r2SCAN+rVV10 predicts that HfCl4 adsorbed on a full inhibitor layer of aniline (bound by aniline → C6H6N* + ½ H2; 2.4 per nm²), less one molecule per cell, on clean tantalum (110) surface (1.23 nm² cell) (remark: not checked against measurements) has an adsorption energy for molecular (undissociated) adsorption, negative if favourable of -3.50 eV.
transition-state theory on HSE06-D3(BJ)//r2SCAN+rVV10 gives bis(ethylcyclopentadienyl)ruthenium adsorbed on a full inhibitor layer of phenol (bound by phenol + OH* → C6H5O* + H2O; 4.1 per nm²), less one molecule per cell, on non-crystalline SiO2 with 4.1 surface OH groups per square nanometer (1.45 nm² cell) (remark: not checked against measurements; one patch of a glass that a learned potential made; the slab has a lower form; with estimated vibrations) a molecular desorption activation energy from the local Arrhenius slope at 250 °C of 0.82 eV, a decadic logarithm of the molecular desorption rate constant in s⁻¹ at 150 °C of 8.4, a decadic logarithm of the molecular desorption rate constant in s⁻¹ at 250 °C of 10.3 and a decadic logarithm of the molecular desorption rate constant in s⁻¹ at 350 °C of 11.6.
HSE06-D3(BJ)//r2SCAN+rVV10 gives MoCl5 adsorbed on a full inhibitor layer of butyltrihydroxysilane (bound by Si(nBu)(OH)3 + OH* → SiC4H11O3* + H2O; 3.6 per nm²) on non-crystalline Al2O3 with 7.2 surface OH groups per square nanometer (1.11 nm² cell) (remark: not checked against measurements; one patch of a glass that a learned potential made; the slab has a lower form) an adsorption energy for molecular (undissociated) adsorption, negative if favourable of -0.59 eV.
r2SCAN+rVV10 predicts that the reaction Si-H* + Hf(NEtMe)4 → Si-Hf(NEtMe)3* + HNEtMe (Hf(NEtMe)4 = tetrakis(ethylmethylamido)hafnium) on OH- and H-passivated Si(100)-(2×1) with one of each on every dimer and the OH groups lined up on a single side of the row (1.18 nm² cell) (remark: this method missed its lab check on barriers; crowded by its periodic images) has an Ea from the adsorbed state of 1.02 eV and a transition-state energy relative to the separated reactants of -0.24 eV.